Simulation summary

| compound | space group | system | theory | result |
|---|---|---|---|---|
| 2H-WSe2 | P63/mmc | Cd on W's site | r²SCAN+rVV10 | Bader charge on Cd for defect charge state q = +1 0.76 e; Bader charge on Cd for defect charge state q = 0 0.77 e; Bader charge on Cd for defect charge state q = -1 0.79 e |
| wurtzite ZnO | P63mc | Cd on Zn's site | r2SCAN | Bader charge on Cd for defect charge state q = 0 1.21 e |
| beta-N₄Si₃ | P6₃/m, No. 176 | Cd incorporated on the Si sublattice | r2SCAN | Bader charge on Cd for defect charge state q = -2 1.11 e |
| ZrO2 | Pca21 | Cd on Zr's site | r2SCAN | Bader charge on Cd for defect charge state q = 0 1.36 e; Bader charge on Cd for defect charge state q = -1 1.43 e; Bader charge on Cd for defect charge state q = -2 1.37 e |